r²SCAN predicts that FrPtTlSb$_{2}$(130) surface (space group Cmcm, orthorhombic) has a specific surface energy of 0.13 J/m2.